Computed values

compound	case	functional	remark	per-cell infrared absorption intensity for light polarized normal to the surface [km/mol]
hydroxylated α-cristobalite SiO2(101) (single silanols, 4.9 OH/nm²)	band of the O-H stretch of weakly hydrogen-bonded OH bonded to Si (the lower in wavenumber of 2 such; one mode per cell) at the reacting site before the step O-HfI3* + H2S → O-HfI2(SH)* + HI (earlier: HfI4 binds at O-H and loses I as HI), 1.6 nm² supercell	rev-vdW-DF2	not checked against measurements	130